First-principles data

formula  symmetry  theory  result
Ba2CuF6  Cmce  r2SCAN meta-GGA  net moment 0.1 μB/atom
Au8SbZn2  C2/m, No. 12  r2SCAN meta-GGA  states at the Fermi level per eV per atom of its element (Au 5d) 0.070; states at the Fermi level per eV per atom of its element (Zn 3d) 0.005; states at the Fermi level per eV per atom of its element (Sb 5s) 0.049; states at the Fermi level per eV per atom of its element (Sb 5p) 0.55
CrGeNO  Pmc21, No. 26  r2SCAN shifted to the HSE06 gap  refractive index at long wavelengths 2.83; electronic permittivity 8.03; refractive index at 589 nm 2.82; birefringence at long wavelengths 0.980; birefringence at 589 nm 0.958; onset of direct absorption at 1 per μm 1.73 eV
Ba2Mg7  R-3m, No. 166  r2SCAN meta-GGA  permittivity at 633 nm (ε1) -13; permittivity at 633 nm (ε2) 15
Co5Zn2AlB2  P4/mbm  r2SCAN meta-GGA  reflectance (450 nm) 42 %; reflectance (550 nm) 49 %; reflectance (633 nm) 52 %; reflectance (650 nm) 52 %
B6ScTa4  Cmmm, No. 65  r2SCAN meta-GGA  field gradient Vzz (Sc) 1.13 ×10²¹ V/m²; field gradient's asymmetry (Sc) 0.19; quadrupole coupling size (Sc) 6.03 MHz; highest NQR line (Sc) 1.29 MHz
Ti4NiInN2  P-6m2  r2SCAN meta-GGA  interband ε2 (3 eV) 15; interband ε2 (5 eV) 11
N4ScTi2Zr  P2/m, No. 10  r2SCAN meta-GGA  elastic constant (C11) 506 GPa; elastic constant (C12) 139 GPa; elastic constant (C13) 153 GPa; elastic constant (C22) 487 GPa; elastic constant (C23) 155 GPa; elastic constant (C33) 477 GPa
As2LaRh  R-3m, No. 166  r2SCAN meta-GGA  resistivity times mean free path along worst axis 378 ×10⁻¹⁶ Ω m²
Ru4ScY  F-43m, No. 216  r2SCAN meta-GGA  permittivity at 633 nm (ε1) -28; permittivity at 633 nm (ε2) 53
WFeRh2  I4/mmm  r2SCAN meta-GGA  nearest neighbours (Fe–Rh) 2.68 Å; nearest neighbours (W–Rh) 2.68 Å
MgNb2O4  Pbcm  GW (G0W0 from r2SCAN)  calculated least direct gap 2.42 eV; quasiparticle weight at valence top 0.76; quasiparticle weight at conduction bottom 0.77; calculated band gap with spin-orbit coupling 2.09 eV; calculated least direct gap with spin-orbit coupling 2.37 eV